First-principles data

At the r2SCAN+rVV10 level, Ba₃Au₄Bi₄ in No. 71 shows a CIELAB lightness L* of 76, an a* coordinate in CIELAB color space of 1, a b* (CIELAB color) of 3 and a C* value in CIELAB color space of 3.

According to DFT (r2SCAN), La3Ta2As2N4 in I4/mmm has a CIELAB lightness L* of 69, an a* coordinate in CIELAB color space of 2, a b* (CIELAB color) of 3 and a C* value in CIELAB color space of 4.

At the DFT (r2SCAN) level, Fe₂Rh₃ in No. 139 shows a CIELAB lightness L* of 81, an a* coordinate in CIELAB color space of 0.00, a b* (CIELAB color) of 0.00 and a C* value in CIELAB color space of 0.00.

According to DFT (r2SCAN), Rh₂Pt₃ in No. 139 has a CIELAB lightness L* of 91, an a* coordinate in CIELAB color space of 0.00, a b* (CIELAB color) of 3 and a C* value in CIELAB color space of 3.

According to DFT (r2SCAN), TiV₃Mo₄ in No. 123 has a CIELAB lightness L* of 82, an a* coordinate in CIELAB color space of -2, a b* (CIELAB color) of 3 and a C* value in CIELAB color space of 3.

According to DFT (r2SCAN), ZrPt₅Sb in No. 123 has a CIELAB lightness L* of 83, an a* coordinate in CIELAB color space of -4, a b* (CIELAB color) of -4 and a C* value in CIELAB color space of 5.

According to DFT (r2SCAN), Mg₂Ir₆B in No. 225 has a CIELAB lightness L* of 84, an a* coordinate in CIELAB color space of -4, a b* (CIELAB color) of 10 and a C* value in CIELAB color space of 11.

At the DFT (r2SCAN) level, SrLaAg₂ in No. 38 shows a CIELAB lightness L* of 76, an a* coordinate in CIELAB color space of -1, a b* (CIELAB color) of 3 and a C* value in CIELAB color space of 3.

At the DFT (r2SCAN) level, Sc₂Cu₂Ga in No. 127 shows a CIELAB lightness L* of 76, an a* coordinate in CIELAB color space of 2, a b* (CIELAB color) of 0.00 and a C* value in CIELAB color space of 2.

According to DFT (r2SCAN), Cu3Si in Cmmm has a CIELAB lightness L* of 87, an a* coordinate in CIELAB color space of -1, a b* (CIELAB color) of 2 and a C* value in CIELAB color space of 3.

According to DFT (r2SCAN), WFe₂Ni₂ in No. 12 has a CIELAB lightness L* of 80, an a* coordinate in CIELAB color space of 2, a b* (CIELAB color) of 0.00 and a C* value in CIELAB color space of 2.

According to DFT (r2SCAN), DyBe₁₃ in No. 226 has a CIELAB lightness L* of 74, an a* coordinate in CIELAB color space of -1, a b* (CIELAB color) of 4 and a C* value in CIELAB color space of 4.

According to DFT (r2SCAN), CaNi₂Si in No. 194 has a CIELAB lightness L* of 73, an a* coordinate in CIELAB color space of 6, a b* (CIELAB color) of -4 and a C* value in CIELAB color space of 7.

According to r2SCAN+U, Ba₂FeSnO₆ in No. 225 has a CIELAB lightness L* of 31, an a* coordinate in CIELAB color space of 9, a b* (CIELAB color) of -27 and a C* value in CIELAB color space of 28.

At the r2SCAN+rVV10 level, SrAu₂BiSb in No. 11 shows a CIELAB lightness L* of 75, an a* coordinate in CIELAB color space of 1, a b* (CIELAB color) of -1 and a C* value in CIELAB color space of 2.

At the DFT (r2SCAN) level, Mg₁₄ZrZn in No. 187 shows a CIELAB lightness L* of 90, an a* coordinate in CIELAB color space of 2, a b* (CIELAB color) of 0.00 and a C* value in CIELAB color space of 2.

According to DFT (r2SCAN), Ca₈Pt₂Sn in No. 12 has a CIELAB lightness L* of 77, an a* coordinate in CIELAB color space of -1, a b* (CIELAB color) of 9 and a C* value in CIELAB color space of 9.

At the DFT (r2SCAN) level, UGeSe in No. 139 shows a CIELAB lightness L* of 68, an a* coordinate in CIELAB color space of 4, a b* (CIELAB color) of 6 and a C* value in CIELAB color space of 7.

At the DFT (r2SCAN) level, VMnCo₂ in No. 123 shows a CIELAB lightness L* of 83, an a* coordinate in CIELAB color space of -1, a b* (CIELAB color) of 0.00 and a C* value in CIELAB color space of 1.

At the r2SCAN+rVV10 level, Y₆AgTe₅ in No. 12 shows a CIELAB lightness L* of 60, an a* coordinate in CIELAB color space of 8, a b* (CIELAB color) of 10 and a C* value in CIELAB color space of 13.

At the DFT (r2SCAN) level, Sr₄AgIn₁₂ in No. 229 shows a CIELAB lightness L* of 89, an a* coordinate in CIELAB color space of 2, a b* (CIELAB color) of 3 and a C* value in CIELAB color space of 3.

According to DFT (r2SCAN), La₂TaPt₃Si₄ in No. 115 has a CIELAB lightness L* of 75, an a* coordinate in CIELAB color space of 2, a b* (CIELAB color) of 0.00 and a C* value in CIELAB color space of 2.

At the DFT (r2SCAN) level, Ca₆Mg₅Al in No. 71 shows a CIELAB lightness L* of 82, an a* coordinate in CIELAB color space of -3, a b* (CIELAB color) of 2 and a C* value in CIELAB color space of 4.

At the r2SCAN+rVV10 level, In₅Bi₂Te in No. 8 shows a CIELAB lightness L* of 88, an a* coordinate in CIELAB color space of -2, a b* (CIELAB color) of 1 and a C* value in CIELAB color space of 2.

At the DFT (r2SCAN) level, Ta₂PdPt₆ in No. 12 shows a CIELAB lightness L* of 80, an a* coordinate in CIELAB color space of 1, a b* (CIELAB color) of 2 and a C* value in CIELAB color space of 3.

At the DFT (r2SCAN) level, Sc₂AgIn₅ in No. 55 shows a CIELAB lightness L* of 85, an a* coordinate in CIELAB color space of -1, a b* (CIELAB color) of 8 and a C* value in CIELAB color space of 8.

According to DFT (r2SCAN), V₂Ni₃B₂ in No. 65 has a CIELAB lightness L* of 80, an a* coordinate in CIELAB color space of 1, a b* (CIELAB color) of 1 and a C* value in CIELAB color space of 1.

According to DFT (r2SCAN), ThRhSi3 in I4mm has a CIELAB lightness L* of 78, an a* coordinate in CIELAB color space of -1, a b* (CIELAB color) of 3 and a C* value in CIELAB color space of 3.

At the DFT (r2SCAN) level, Sr₃PdIn₃Ge₂ in No. 189 shows a CIELAB lightness L* of 80, an a* coordinate in CIELAB color space of 0.00, a b* (CIELAB color) of 10 and a C* value in CIELAB color space of 10.

According to DFT (r2SCAN), YPt₂Cu in No. 123 has a CIELAB lightness L* of 81, an a* coordinate in CIELAB color space of 2, a b* (CIELAB color) of -1 and a C* value in CIELAB color space of 3.

At the DFT (r2SCAN) level, FeBON in No. 129 shows a CIELAB lightness L* of 60, an a* coordinate in CIELAB color space of 6, a b* (CIELAB color) of 3 and a C* value in CIELAB color space of 6.

According to DFT (r2SCAN), Pd₄Zn₃In in No. 166 has a CIELAB lightness L* of 79, an a* coordinate in CIELAB color space of 9, a b* (CIELAB color) of 10 and a C* value in CIELAB color space of 14.